At the DFT-r2SCAN level, rhombohedral Sc4Ni3In (R-3m) shows an incompressibility of 103 GPa.
According to DFT-PBEsol, Hf5ZrSn2Ge (Amm2) (+2.4% uniaxial strain along [010]) has a mean density of states in a window of roughly ±0.2 eV centred on E_F of 0.353 states/eV per atom, an energy difference ΔE with respect to the unstrained lattice of 5.912 meV atom⁻¹ and a uniaxial stress (+ tensile, − compressive) of 3.816 GPa.
According to DFT-PBEsol, Ti2CrIr2CuGa2 (P-4m2) (P-4m2 order with 100% unlike pairs) has an average volume per atom of 13.6 Å³/atom.
At the PET-OMat-S (machine-learned potential) level, Rh3Al3Si (R-3m) shows an average volume per atom of 14.8 Å³/atom.
According to DFT-PBEsol, rhombohedral BaAl2TiO6 (R-3) (constrained to the BaAl2HfO6 lattice) has a 50th-percentile optical transition energy of 7.482 eV.
According to PET-OMat-S (machine-learned potential), tetragonal CoPt3Ni12 (P4/mmm) has a C44 of 120.3 GPa, a ν (Hill average) of 0.308, a polycrystalline longitudinal sound velocity of 5.218 km s⁻¹, a polycrystalline shear wave velocity of 2.747 km s⁻¹ and a Debye temperature from elastic constants of 401.8 K.
At the DFT-PBEsol level, monoclinic Co3NiGe4 (C2/m) shows a mean density of states in a window of roughly ±0.2 eV centred on E_F of 0.540 states/eV per atom, a polycrystalline shear modulus in the Voigt-Reuss-Hill approximation of 86.51 GPa, a Hill-averaged Young's modulus of 221.5 GPa, a ν (Hill average) of 0.280, a polycrystalline longitudinal sound velocity of 5.783 km s⁻¹ and a polycrystalline shear wave velocity of 3.196 km s⁻¹.
According to DFT-r2SCAN, rhombohedral VMn2GaO6 (R3) ((0001) plane strained biaxially by -1.6%) has a mean density of states in a window of roughly ±0.2 eV centred on E_F of 0.229 states/eV per atom, a spin polarization near E_F of 100 %, a largest local magnetic moment (spin contribution) of 4.113 μ_B, an energy difference ΔE with respect to the unstrained lattice of 6.420 meV atom⁻¹ and an average in-plane stress (tensile positive) of -6.195 GPa.
According to rVV10, monoclinic XeC2O4F2 (C2/m) has a smallest first-neighbour distance of oxygen of 1.173 Å and a maximum distance from O to its first-shell neighbors of 1.173 Å.
According to HSEsol, Zr2PdCu3Al2 (P3m1) has a mean density of states in a window of roughly ±0.2 eV centred on E_F of 0.256 states/eV per atom.
At the MACE-MPA-0 (machine-learned potential) level, tetragonal ZrTa2Si2 (P4/mbm) shows a C44 of 140.1 GPa, a ν (Hill average) of 0.225, a polycrystalline longitudinal sound velocity of 5.479 km s⁻¹, a polycrystalline shear wave velocity of 3.264 km s⁻¹ and a Debye temperature from elastic constants of 423.5 K.
At the DFT-r2SCAN level, Sc2RuRhCo4C2 (I4/mmm) shows a density ρ of 7.628 g/cc, a nearest-neighbor distance averaged over all atoms of 2.108 Å, a cell length a of 5.458 Å, a c lattice constant of 8.091 Å and an avg. NN distance at the Rh site (2 neighbors) of 2.035 Å.
At the DFT-r2SCAN level, orthorhombic CoNiCu3 (Fmm2) (I4mm ordered phase) shows an average volume per atom of 11.1 Å³/atom.
According to AM05, HgZn5S5Se (P3m1) (-2.4% uniaxial strain along [0001]) has a strong-absorption onset (α = 10 μm⁻¹) of 3.024 eV, a power reflection coefficient at 589 nm of 22.84 %, an index of refraction at 589 nm of 2.814, an extinction coefficient κ (λ = 589 nm) of 0.202, an index of refraction at 193 nm of 2.461 and an extinction coefficient κ (λ = 193 nm) of 1.812.
According to SevenNet-0 (machine-learned potential), monoclinic W4CuAgGa2 (Pm) (remark: doubtful: it relaxed to a cell whose proportions differ from the given one's by over 8%) has an average volume per atom of 15.7 Å³/atom.
At the GAM level, tetragonal CdZn4SSe4 (I-4m2) shows an effective mass of electrons of 0.10 m₀.